Simulation summary

formula; case; functional; mean length of the P atom's bonds to the host (in an adatom's place) [Å]; mean length of the P atom's bonds to the host (in the second atomic layer) [Å]; mean length of the P atom's bonds to the host (in the fourth atomic layer) [Å]; mean length of the P atom's bonds to the host (in the sixth atomic layer) [Å]
H-covered GaN(0001) with a 2×2 N-adatom reconstruction; neutral P atom on N's site, 1.05 nm² cell; r2SCAN+rVV10; 2.44; 2.34; 2.21; 2.20